Simulation summary

crystal & space group & system & functional & theoretical band gap Eg [eV] & expt. \\
\hline
Cu3Au-type TiIr3(3 1 1) slab & - & 6.9 Å thick film & vdW-DF-C09 & 0.00 & - \\
triclinic Pt5PdTe4S8 & #1 & - & rev-vdW-DF2 & 0.00 & - \\
rhombohedral NaLuPo2(11-20) slab & #166 & 4.4 Å thick film & HSE06 & 2.40 & - \\
BaSrO4 & Cmmm & - & DD-r2SCANH & 5.74 & - \\
monoclinic LaBi2Sc3O9 & #8 & - & mBJ & 3.22 & - \\
rhombohedral Ca2LaAg2Ge2(11-20) slab & #166 & 11.4 Å thick film & HSE06 & 0.00 & - \\
tetragonal Nb2Pt(1 0 1) slab & #140 & 6.0 Å thick film & HISS & 0.00 & bulk Nb2Pt (P42/mnm): band gap 0 eV (a metal, no gap) \\
cubic Y2NiZn(1 1 0) slab & #225 & 7.3 Å thick film & HSE06 & 0.00 & - \\
hexagonal PrCd2(10-10) slab & #191 & 8.8 Å thick film & PBEsol+U+SOC & 0.00 & - \\
tetragonal SrCaCr2O8(1 0 0) slab & #119 & 11.1 Å thick film & HSE06 & 3.93 & - \\
monoclinic TiSn2TaS8 & #10 & 2D form, 1-layer & LDA & 0.00 & - \\
InGaP2 & R-3m & - & LDA & 0.00 & InGaP2 (phase not stated): band gap 1.83 eV (p-type) \\